DFT results

At the HSE06 ΔSCF level, an Al atom (bonded to 4 O at 1.76 to 1.84 Å; 3.2 Å from the defect's centre; 4.8 Å into the amorphous Al2O3 from the interface at the Ga face (0001) of GaN) at interstitial H (charge +1; 2.6 Å into the amorphous Al2O3 from the interface at the Ga face (0001) of GaN) in a stack of Al₂O₃/GaN(0001) (remark: atoms' shifts narrowly missed their lab check; one small model of the interface; the glass has partly ordered; the frozen core made Al's shifts 12% off in test molecules) shows an Al 2p CLS vs. the same atom with the defect absent of 0.31 eV.
According to PBEsol ΔSCF on r²SCAN geometries, an Al atom (bonded to 4 O at 1.76 to 2.04 Å and 1 N at 1.85 Å; bonded to the added N; 2.6 Å into the amorphous Al2O3 from the electrode's outer plane) at N on O's site (1.0 Å outside the electrode's outer plane) in a stack of amorphous Al2O3 between Mo(110) electrodes with 6.2 more O per nm² (remark: atoms' shifts narrowly missed their lab check; one small model of the interface; the stack has a lower, rebuilt form; includes a wider rearrangement of the stack; atoms move off their sites; the frozen core made Al's shifts 12% off in test molecules) has an Al 2p CLS vs. the same atom with the defect absent of -0.39 eV, an Al 2p ΔBE, initial-state part (with defect minus without, same atom) of -0.52 eV and an Al 2p chemical shift due to final-state effects, relative to the same atom in the defect-free system of 0.13 eV.
At the r²SCAN ΔSCF level, the Cu interstitial next to a Zn atom occupying an Al lattice site in sapphire (Al₂O₃) (charge 0, atom: Al with 6 O at 1.78 to 2.17 Å and 1 Cu at 2.17 Å, 2.2 Å from the defect) (remark: such values missed their lab check, which had only other elements) shows a ΔEB(Al 2p) relative to the perfect crystal of -0.32 eV, an initial-state contribution to the Al 2p core-level shift relative to the perfect crystal of -0.08 eV and a screening contribution to the Al 2p binding-energy shift with respect to the pristine crystal of -0.24 eV.
At the HSE06 ΔSCF on r²SCAN geometries level, a Cd atom occupying a Ga lattice site next to an Al atom occupying a Ga lattice site in GaN (charge -1, atom: Al with 4 N at 1.84 to 1.91 Å, part of the defect) (remark: such values missed their lab check, which had only other elements) shows an Al 2p BE shift referenced to the aluminum-on-gallium defect with charge 0 of -0.57 eV.